## Mg1 Pd8(100) in I4/mmm, tetragonal, t_film = 16.5 Å
PET-OMAD-S (machine-learned potential) results
surface energy γ: 1.9 J/m²

## hexagonal gadolinium(III) hydride in P3̄c1, trigonal, Liᵢ⁰ center, supercell of 24 atoms
DFT (PBEsol) results
density of electronic states g(E) within roughly 0.4 eV on either side of the Fermi level: 0.333 states/eV per atom
net spin magnetisation per cell: 41.82 μ_B
largest single-site spin moment (m_max): 6.786 μ_B

## Ba3 Pd2 Zn4 in C2/m, monoclinic
DFT (PBEsol) results
remark: without LO-TO splitting
highest phonon wavenumber at q = 0 (without LO–TO splitting): 169 1/cm

## Al1 As3 In5 P3 in P1, triclinic, Si_P center (site 3 of 3), sublattice concentration 1/6
DFT (r2SCAN) results
calculated largest Eg near the Fermi energy: 0.646 eV
calculated highest occupied to lowest unoccupied eigenvalue gap: 0.000 eV

## Ba1 In4 Zn1 in Cmcm, orthorhombic
hybrid DFT (HSE06) results
remark: doubtful
density of electronic states g(E) within roughly 0.4 eV on either side of the Fermi level: 0.318 states/eV per atom

## YRuZn2 in I4/mmm
optPBE-vdW results
density of electronic states g(E) within roughly 0.4 eV on either side of the Fermi level: 0.376 states/eV per atom

## As1 Sn3 Te2 in I4/mmm, tetragonal
DFT (LDA) results
atomic volume: 28 Å3/atom

## C2 Ta1 V1 in C2/m, monoclinic
PBEsol+DMFT results
maximum PM-phase persistent d-shell moment: 0.195 μ_B
largest instantaneous d-shell magnetic moment: 1.772 μ_B
mass enhancement m*/m: 1.187